r²SCAN+rVV10 shifted to the HSE06 gap run on ScPSe₂S₂ in P1̄ finished: long-wavelength index of refraction = 2.52, ε_inf = 6.33, real refractive index (589 nm) = 2.72, Δn (long-wavelength limit) = 0.276, birefringence at 589 nm = 0.354, threshold energy for direct absorption of 1 per micrometer = 2.43 eV
r²SCAN shifted to the HSE06 gap+SOC run on KTlPbSe₂ in C2/m finished: long-wavelength index of refraction = 2.98, ε_inf = 8.87, real refractive index (589 nm) = 3.37, Δn (long-wavelength limit) = 0.581, birefringence at 589 nm = 0.584, threshold energy for direct absorption of 1 per micrometer = 1.30 eV
r²SCAN shifted to the HSE06 gap run on KLiSe in P4/nmm finished: long-wavelength index of refraction = 1.97, ε_inf = 3.88, real refractive index (589 nm) = 2.05, Δn (long-wavelength limit) = 0.013, birefringence at 589 nm = 0.017, Abbe number V_d = 16
r²SCAN shifted to the HSE06 gap run on GeB₃ in Imma finished: long-wavelength index of refraction = 3.15, ε_inf = 9.95, real refractive index (589 nm) = 3.47, Δn (long-wavelength limit) = 0.430, birefringence at 589 nm = 0.619, threshold energy for direct absorption of 1 per micrometer = 2.70 eV
r²SCAN+rVV10 shifted to the HSE06 gap run on GdScBr6 in C2 finished: long-wavelength index of refraction = 1.92, ε_inf = 3.70, real refractive index (589 nm) = 1.98, Δn (long-wavelength limit) = 0.038, birefringence at 589 nm = 0.045, Abbe number V_d = 22
r²SCAN+rVV10 shifted to the HSE06 gap run on C15H12S8 in P21/c finished: long-wavelength index of refraction = 2.00, ε_inf = 4.01, real refractive index (589 nm) = 2.10, Δn (long-wavelength limit) = 0.322, birefringence at 589 nm = 0.371, threshold energy for direct absorption of 1 per micrometer = 2.66 eV
r²SCAN shifted to the HSE06 gap run on NaNpOsO₆ in P3̄1c finished: long-wavelength index of refraction = 2.39, ε_inf = 5.71, real refractive index (589 nm) = 2.77, Δn (long-wavelength limit) = 0.559, birefringence at 589 nm = 0.702, threshold energy for direct absorption of 1 per micrometer = 2.10 eV
r²SCAN shifted to the HSE06 gap run on NaAlH4 in Cmcm finished: long-wavelength index of refraction = 1.62, ε_inf = 2.61, real refractive index (589 nm) = 1.65, Δn (long-wavelength limit) = 0.032, birefringence at 589 nm = 0.035, Abbe number V_d = 28